Calculated properties

- wurtzite AlN in P63mc, Si on Al's site next to interstitial N, charge 0, Cs symmetry, local vibrational mode: the 2nd highest of 2: PBEsol at r2SCAN's lattice (remark: may lie within the host's longitudinal optical band) harmonic vibrational wavenumber 891 cm-1